DFT results

* BGa3InP5 [R3m]: evGW0@r²SCAN calculated Eg^dir 1.013 eV
* Br4Rb2S [I4/mmm], +1.5% shear strain between [100] and [001]: GW (G0W0 from r²SCAN) calculated Eg^dir 4.409 eV
* Ge2Si [I4/mmm], started as MoSi2 type: PBEsol formation energy 0.34 eV per atom
* Cr3Pt4 [I4/mmm]: LAK (remark: doubtful: it includes the strain energy of another functional's geometry) formation energy 0.14 eV per atom
* B4Cr2Nb [Immm]: MACE-MPA-0 (machine-learned potential) G_Hill 197.9 GPa, isotropic Young's modulus in the Voigt–Reuss–Hill (VRH) scheme 486.8 GPa, VRH Poisson's ratio 0.230, polycrystalline longitudinal sound velocity 9.359 km/s, shear sound speed (polycrystalline) 5.544 km/s, Debye temperature from elastic constants 884.0 K
* F6Tc [R-3]: HSE06+D3(BJ) V/N 14.9 Å3/atom
* Ag2CuSbTe4 [I-42m]: BEEF-vdW V/N 33.2 Å3/atom
* F5GaMg [C2/c]: evGW0@r²SCAN calculated bandgap energy 10.55 eV
* CuPt5 [P-62m], +3.6% shear strain between [0001] and [1-100]: r2SCAN calculated bandgap energy 0.00 eV
* CoCuAl2 [I4/mmm], -2% uniaxial strain along [110]: PBEsol density of states N(E) averaged over approximately EF ± 0.2 eV 0.476 states/eV per atom, E_strain 2.148 meV per atom, uniaxial stress (tension positive) -2.721 GPa
* Co2NbRu2W [Imm2]: TM magnetization M 0.50 μB per atom
* Br5ClGeK2 [I4mm]: CAM-B3LYP calculated Eg^dir 4.723 eV